First-principles data

r2SCAN+rVV10 with HSE06 band edges run on single-layer ZrSe2 supported on Pt (111) (remark: the sheet didn't stay whole; this method failed a lab check: a barrier's change between two contacts, against spectra) finished: ΦBn = 0.506 eV, ΦBp = 0.536 eV
r2SCAN+rVV10 with HSE06 band edges run on Ir (001)/LiTaO3 (10−10) finished: ΦBn = 1.85 eV
r2SCAN+rVV10 with HSE06 band edges run on single-layer GaS supported on Au (111) (remark: this method failed a lab check: a barrier's change between two contacts, against spectra) finished: ΦBn = 0.866 eV, ΦBp = 2.41 eV
r2SCAN+rVV10 with HSE06 band edges run on Ru (0001)/Y2SiO5 (001) finished: ΦBn = 3.06 eV